{"compound": "dissociation of gas-phase BF₂Br⁺ into BFBr⁺ and F", "method": "ωB97M-V//ωB97X-D3(BJ)", "remark": "not checked against measurements", "E_diss at 0 K [eV]": 3.47}
{"compound": "the gas-phase dissociation PbOF2⁻ → PbOF + F⁻", "method": "ωB97M-V//ωB97X-D3(BJ)", "remark": "not checked against measurements", "E_diss at 0 K [eV]": 2.99}
{"compound": "gas-phase dissociation GaCl2(OPh)⁻ → GaCl(OPh)⁻ + Cl", "method": "ωB97M-V//ωB97X-D3(BJ)", "remark": "not checked against measurements", "E_diss at 0 K [eV]": 2.93}
{"compound": "gas-phase dissociation BEt2Cl⁺ → BEtCl⁺ + C2H5", "method": "ωB97M-V//ωB97X-D3(BJ)", "remark": "not checked against measurements", "E_diss at 0 K [eV]": 1.16}
{"compound": "gas-phase reaction SiHClI₂⁻ → SiClI₂⁻ + H", "method": "ωB97M-V//ωB97X-D3(BJ)", "remark": "not checked against measurements", "E_diss at 0 K [eV]": 1.68}
{"compound": "gas-phase dissociation ZrEtCl⁻ → ZrCl⁻ + C2H5", "method": "ωB97M-V//ωB97X-D3(BJ)", "remark": "not checked against measurements", "E_diss at 0 K [eV]": 2.71}
{"compound": "the gas-phase dissociation AsH⁻ → As + H⁻", "method": "ωB97M-V//ωB97X-D3(BJ)", "remark": "not checked against measurements", "E_diss at 0 K [eV]": 3.06}
{"compound": "gas-phase dissociation Ge(NHMe)4⁺ → Ge(NHMe)3 + NHMe⁺ (rearranged)", "method": "ωB97M-V//ωB97X-D3(BJ)", "remark": "not checked against measurements", "E_diss at 0 K [eV]": 1.66}
{"compound": "the gas-phase dissociation SiEt2⁻ → SiEt + C2H5⁻", "method": "ωB97M-V//ωB97X-D3(BJ)", "remark": "not checked against measurements", "E_diss at 0 K [eV]": 3.71}
{"compound": "the gas-phase dissociation Zn(OH)(iPr-amd)⁻ → Zn(iPr-amd) + OH⁻", "system": "iPr-amd: N,N'-diisopropylacetamidinato", "method": "ωB97M-V//ωB97X-D3(BJ)", "remark": "not checked against measurements; the ion is at best metastable; a dipole-bound anion wouldn't show in this basis", "E_diss at 0 K [eV]": 2.35}
{"compound": "breakup of free Ir(CO)(NO)⁺ into the CO⁺ fragment ion and its neutral partner Ir(NO)", "method": "ωB97M-V//ωB97X-D3(BJ)", "remark": "not checked against measurements; unsure, as CCSD(T) disagrees; the double hybrid and the other functionals disagree", "E_diss at 0 K [eV]": 8.17}
{"compound": "SbClBr⁻(g) → SbCl(g) + Br⁻(g)", "method": "ωB97M-V//ωB97X-D3(BJ)", "remark": "not checked against measurements; a ground state's spin is unsure", "E_diss at 0 K [eV]": 1.27}
{"compound": "gas-phase dissociation ZnMe(SH)⁺ → Zn(SH) + CH3⁺", "method": "ωB97M-V//ωB97X-D3(BJ)", "remark": "not checked against measurements", "E_diss at 0 K [eV]": 3.56}
{"compound": "the gas-phase dissociation TiCp(NMe2)⁻ → TiCp⁻ + NMe2", "method": "ωB97M-V//ωB97X-D3(BJ)", "remark": "not checked against measurements; a ground state's spin is unsure; more diffuse functions might bind the anion more", "E_diss at 0 K [eV]": 3.15}
{"compound": "gas-phase reaction AlH₂(SiH₃)⁻ → AlH(SiH₃)⁻ + H", "method": "ωB97M-V//ωB97X-D3(BJ)", "remark": "not checked against measurements", "E_diss at 0 K [eV]": 2.70}
{"compound": "the gas-phase dissociation SiHMe2⁺ → SiHMe + CH3⁺", "method": "ωB97M-V//ωB97X-D3(BJ)", "remark": "not checked against measurements", "E_diss at 0 K [eV]": 5.81}